First-principles data

Compound, Space group, System, Functional, Remark, Result
single titanium adatom on the clean tantalum-terminated (0001) surface of θ-TaN, -, before reaction with the surface, RPBE, the same calculation in r2SCAN+rVV10 missed its lab check, "−E_ads, relative to the free atom (positive for stable adsorption) 4.86 eV"
Ruddlesden-Popper phase Ca₂HfO₄, -, "Pbca, epitaxial (001) film, biaxial strain -2%, axes a ≤ b referred to the ideal Ruddlesden-Popper cell", DFT (PBEsol), not checked against measurements, lattice constant a 3.938 Å; length of lattice vector b 3.938 Å; c-axis length 12.024 Å; volume per f.u. 93.24 Å³; mean metal–anion–metal bridging angle between octahedra 145.7 °
"Be/O co-substituted B1-Al₀.₆₇Sc₀.₃₃N (Be on 8.33% of cation sites, O on 8.33% of anion sites)", -, "σ = 0, single SQS configuration, Al₂₈Sc₁₆Be₄N₄₄O₄", DFT (PBEsol), the same calculation in r2SCAN+rVV10 missed its lab check, relative energy with respect to the wurtzite phase 42.4 meV per formula unit
a-In–Ga–Zn–O with cation ratio In:Ga:Zn = 4:1:1, -, "Ga atom (bonded to 4 O; 3.91 Å from the defect) at interstitial H (charge -1; as a hydroxyl; nearest metals In at 2.4 Å, In at 2.4 Å, In at 2.5 Å, In at 2.9 Å and Ga at 3.0 Å)", DFT (r2SCAN), "such values missed their lab check; a learned potential made the glass; metals trap two of the electrons, and in HSE06 such forms are almost never as stable as charge +1; includes a lasting rearrangement of the glass", ⁷¹Ga C_Q 17.5 MHz; quadrupole asymmetry parameter η 0.84
the gas-phase dissociative ionization e⁻ + GeMe2(CF3) → GeMe(CF3) + CH3⁺ + 2 e⁻, -, -, ωB97M-V//ωB97X-D3(BJ), not checked against measurements, 0 K thermochemical limit for the reaction 11.74 eV
non-crystalline SiO₂ with 4.1 surface OH groups per square nanometer, -, "reaction O-H* + Hf(NMe2)4 → O-Hf(NMe2)3* + HNMe2 (Hf(NMe2)4 = tetrakis(dimethylamido)hafnium) at a full inhibitor layer of trimethoxy(phenyl)silane (bound by SiPh(OMe)3 + H* → SiC8H11O2* + CH4O; 2.1 per nm²), less one molecule per cell,, in-plane cell area 1.45 nm², pressure of the gas 10 Pa", transition-state theory on r²SCAN+rVV10, not checked against measurements; one patch of a glass that a learned potential made; the reference layer relaxed to a lower form; the slab has a lower form; with estimated vibrations, Arrhenius activation energy for desorption of the gaseous product at 250 °C 0.66 eV; log10 of the prefactor of desorption of the gaseous product in s⁻¹ at 250 °C 16.0; common logarithm of k_des in s⁻¹ for the volatile product at 250 °C 9.6
H-covered (0001̄) surface of AlN, -, "reaction Ga(C2H5)3(g) + H* → Ga(C2H5)2* + C2H6(g) (exchange with a surface group; the molecule's C atom bonds to the surface group's H atom, and the rest of the molecule stays on the surface) at a surface N atom, 0.75 ML H coverage, 1.00 nm² surface cell", HSE06-D3(BJ)//r²SCAN+rVV10, not checked against measurements, "precursor-state adsorption energy before reaction (negative = bound) -2.04 eV; energy of the separated products relative to the separated reactants -1.35 eV; E(adsorbed products) − E(separated reactants), before desorption -1.71 eV; energy needed to release the adsorbed product into the gas phase 0.37 eV"
gas-phase reaction SiCl2(OiPr)2 → SiCl2(OiPr) + OiPr, -, -, r²SCAN-D4//PBE0-D3(BJ), not checked against measurements, "bond dissociation enthalpy, ΔH_298 473.2 kJ/mol"
O vacancy near the interface of orthorhombic Hf₀.₅Zr₀.₅O₂(100) on amorphous SiO₂, -, "depth 3.0 Å into o-Hf₀.₅Zr₀.₅O₂ measured from interface 1, 2 Hf + 2 Zr coordination", hybrid DFT (HSE06), one site in one model, "net spin magnetic moment in charge state -1 1 μ_B; d_min(Zr-Hf) across the vacancy, q = -1 3.42 Å; largest Hirshfeld-projected spin on any one atom, an Zr atom, charge state -1 0.52 μ_B"
reaction intermediate of Rh(CH₂CHCH₂)(CO)₂(g) + SiH₄(g) → Rh(SiH₃)(CO)₂(g) + CH₃CHCH₂(g), -, "2S+1 = 1, sole reacting bonds present: Rh–C (reactant side), Rh–Si (product side)", ωB97M-V//ωB97X-D3(BJ), not checked against measurements, enthalpy at 298 K with respect to the infinitely separated reactants -18.3 kJ/mol
the aqueous cleavage of the Si-O bond of SiF2-O in the ring SiF2O(SiH2O)2 (a cluster model of strained SiO2) by H3PO4, -, "3 further explicit waters, etchant at 1 mol/L, associative path", ωB97M-V/C-PCM//B3LYP-D4, this method missed its lab check, "Gibbs free energy of the reactant complex relative to the separated reactants at 25 °C 25.8 kJ/mol; Gibbs energy change from the separated reactants to the first intermediate (adduct) at 25 °C 47.4 kJ/mol; Gibbs free energy of the second transition state (H transfer) relative to the separated reactants at 25 °C 51.4 kJ/mol; Gibbs free energy of the second intermediate (adduct) relative to the separated reactants at 25 °C 48.6 kJ/mol; relative Gibbs energy of TS3 (Si-O scission, 25 °C, separated reactants = 0) 50.2 kJ/mol; Gibbs free energy of the product complex relative to the separated reactants at 25 °C 16.4 kJ/mol"
"InGaZnO₄ (amorphous, low density, 5.53 g/cm³)", -, "O atom (bonded to 2 Ga and 2 Zn at 1.87 to 2.20 Å), non-defective cell, melt-quench realization 2", LAK on r²SCAN geometries, "such values missed their lab check; a learned potential made the glass; the sign means little, as η is near 1", ¹⁷O NMR quadrupolar coupling parameter C_Q 2.64 MHz
tetragonal Si2 W1, "I4/mmm, tetragonal", Snᵢ migration, DFT (r2SCAN), -, magnetic moment of Sn in the lowest-energy state 0.0 μ_B; ground-state relaxation volume 28.5 Å³; shortest Sn-Si distance in the lowest-energy state 2.61 Å; shortest Sn-W distance in the lowest-energy state 2.67 Å
the gas-phase dissociative ionization e⁻ + InH(NEt2) → InH + NEt2⁺ (rearranged) + 2 e⁻, -, -, B2GP-PLYP-D3(BJ)//ωB97X-D3(BJ), not checked against measurements, 0 K thermochemical limit for the reaction 6.19 eV
gaseous Te(NH2)(NEtMe), -, name: amido(ethylmethylamido)tellurium, ωB97M-V//ωB97X-D3(BJ), not checked against measurements; the ion is at best metastable, adiabatic ionization potential 7.15 eV
clean monoclinic HfO₂(1̄11) substrate after SO₂ adsorption, -, "molecular adsorption, coverage 0.76 nm⁻²", r²SCAN+rVV10, not checked against measurements, "adsorption energy, defined as E(adsorbate/surface) − E(surface) − E(free adsorbate) -2.47 eV"
non-crystalline Al₂O₃ with 7.2 surface OH groups per square nanometer, -, "reaction [C4H9O3P]H* + Mo(NtBu)2(NMe2)2 → [C4H9O3P]Mo(NtBu)2(NMe2)* + HNMe2 (Mo(NtBu)2(NMe2)2 = bis(tert-butylimido)bis(dimethylamido)molybdenum) at a full inhibitor layer of butylphosphonic acid (bound by BuPO3H2 + OH* → PC4H10O3* + H2O; 5.4 per nm²), less one molecule per cell,, in-plane cell area 1.11 nm², pressure of the gas 10 Pa", transition-state theory on ωB97M-V//r²SCAN+rVV10, not checked against measurements; a chelated product may be lower; an upper limit; crowded by its periodic images; one patch of a glass that a learned potential made; the reference layer relaxed to a lower form; the slab has a lower form; with estimated vibrations, "lg(r_net / s⁻¹) per site, competing pathways excluded, T = 150 °C 4.2; lg(r_net / s⁻¹) per site, competing pathways excluded, T = 250 °C 4.1; lg(r_net / s⁻¹) per site, competing pathways excluded, T = 350 °C 4.1"
HfO₂/SiO₂:N/Si(001), -, O atom (bonded to 2 Si at 1.62 to 1.63 Å with an angle of 123°; 2.1 Å into the amorphous SiO2 from the Si/SiO2 interface at the channel's upper face) in a stack, PBEsol ΔSCF on HSE06 geometries, atoms' shifts narrowly missed their lab check; one small model of the interface, "O 1s XPS chemical shift referenced to the mean line in the interior of the amorphous SiO₂ above the channel -0.26 eV; O 1s binding energy shift due to initial-state effects, relative to the line averaged over the interior of the amorphous SiO₂ film on the channel's upper side -0.22 eV; O 1s final-state shift vs. the mean peak position inside the a-SiO₂ on the channel's top face -0.04 eV"
polar Pca2₁ HfO₂ with cation-site La and anion-site F fractions of 3.12% and 1.56% respectively, -, "zero stress, single Hf₃₁LaO₆₃F SQS, single domain, axis 1 ∥ long axis, axis 3 ∥ P (fluorite reference)", DFT-LDA, not checked against measurements, e33 -1.51 C m⁻²; e31 -1.26 C m⁻²; e32 -1.31 C m⁻²; e15 -0.14 C m⁻²; e24 0.70 C m⁻²
CH₃N* decomposition to CH₃* + N* on the mixed N–Ti termination of TiN(100), -, -, rev-vdW-DF2, this method missed its lab check, barrier height from the adsorbed reactant to the transition state 2.54 eV
isolated neutral B–Al atom pair, -, "lowest-energy state found, separate α and β spatial orbitals", scalar-relativistic r²SCAN, -, 2M_S at R = 0.3 Å 2; 2M_S at R = 0.35 Å 2; 2M_S at R = 0.4 Å 2; 2M_S at R = 0.45 Å 2; 2M_S at R = 0.5 Å 2; 2M_S at R = 0.6 Å 2
perovskite-type SrTiO₃ co-doped on the Ti sublattice with 1 In and 1 Nb per 4 formula units, -, "lowest-energy configuration found, zero stress, space group P1, pseudocubic axes with a ≤ b ≤ c", DFT-LDA, "not checked against measurements; functionals disagree on how polar it is; the cell is polar, so this may be a frozen ferroelectric's response; omits the quantum motion that keeps real SrTiO3 non-polar; includes local shifts around the defects", P_ionic from formal oxidation states 6.3 μC/cm²
gaseous WCl⁻, -, "quintet, anion of: tungsten monochloride", ωB97X-D3(BJ), -, zero-point vibrational energy (ZPVE) 0.019 eV; harmonic vibrational frequency 300 cm⁻¹
β-Si3N4, P63/m, "Si on N's site, charge -1, on the N site with 3 Si at 1.73 to 1.74 Å, atom: Si with 3 Si at 2.12 to 2.17 Å, part of the defect", HSE06 ΔSCF on r²SCAN geometries, such values missed their lab check; the frozen core may make Si's shifts 10 to 20% too large, change in silicon 2p binding energy from its perfect-crystal value -5.27 eV
"amorphous Si₄₄O₆₆ (SiOₓ, x = 1.5)", -, "reaction Si-Si + NH3 → Si-NH2 + H-Si of one molecule with one Si-Si bond, at one 2.42 Å Si–Si bond selected for a low-lying TS, attacked centre linked to 2 O and 2 Si, leaving centre to 2 O and 2 Si with its back bonds at 102°, 111° and 117° to that bond", r²SCAN+rVV10, this method missed its lab check on reaction energies; the glass is a bond-switching model, free energy change of the reaction at 25 °C with every gaseous species at 1 bar -0.78 eV; free energy change of the reaction at 400 °C with every gaseous species at 1 bar -0.17 eV; free energy change of the reaction at 900 °C with every gaseous species at 1 bar 0.59 eV
N₂H₄* dissociation to NH₂NH* + H* at the (111) surface of copper, -, -, optB88-vdW//rev-vdW-DF2, not checked against measurements, reaction energy with each species adsorbed separately 0.12 eV
gas-phase reaction TeH(OtBu) → TeH(OH) + Me2C=CH2, -, -, CCSD(T)//PBE0-D3(BJ), not checked against measurements, ΔH‡_298K for a single step 227.2 kJ/mol
the reaction CH3C(C)CHC(CH3)CH2O* + O* → CH3C(C)CHC(CH3)CHO* + OH* on Ru(10-11), -, -, r²SCAN+rVV10//rev-vdW-DF2, the same calculation in rev-vdW-DF2 missed its lab check, E_a relative to separately adsorbed reactants 1.65 eV
"ZrO₂ (polar orthorhombic, No. 29) doped with La and Ta on 3.12% and 3.12% of the cation sites respectively", -, "zero stress, single Zr₃₀LaTaO₆₄ SQS, lowest-energy unconstrained switching path found, 32 f.u. reversed", r²SCAN+rVV10, not checked against measurements, barrier height for polarization switching 31.9 meV per formula unit
"(Lu + Ta)-doped rutile TiO₂ (8-f.u. cell, Ti sites substituted with 1 Lu and 1 Ta)", -, "energetically preferred among the configurations studied, no residual stress, space group No. 8 (Cm), a ≤ b (ideal rutile host axes), monodomain at 0 K with strain held fixed", r²SCAN+rVV10 with PBEsol's Born charges and ε∞, "this method missed its lab check; the cell is polar, so this may be a frozen ferroelectric's response; undoped rutile TiO2 comes out much too soft", "large-signal permittivity along b over ±1 MV/cm 165; change in b-axis polarization from 0 to 1 MV/cm, for the stiffer sign of the field 12.16 μC/cm²; charged energy density for a b-axis field of 1 MV/cm with the dielectrically stiffer polarity 5.04 J/cm³; induced polarization ΔP at E = 1 MV/cm in the more polarizable sense of b 16.91 μC/cm²; energy storage density at 1 MV/cm along b, in the softer direction 8.92 J/cm³"
gaseous GaOF, -, name: fluorooxogallium, ωB97M-V//ωB97X-D3(BJ), -, O 2p character of the vertically ionized orbital 88 %; Ga 4p character of the vertically ionized orbital 8 %; RMS radius of the orbital vacated by vertical ionization 1.0 Å
CH₂C(O)CCO on the (211) surface of iridium, -, -, rev-vdW-DF2, -, net atoms-in-molecules (AIM) charge of the adsorbate -0.73 e; adsorption-induced work function change at a coverage of one adsorbate per 1.09 nm² 0.04 eV; highest harmonic vibrational frequency of the adsorbate 3103 cm⁻¹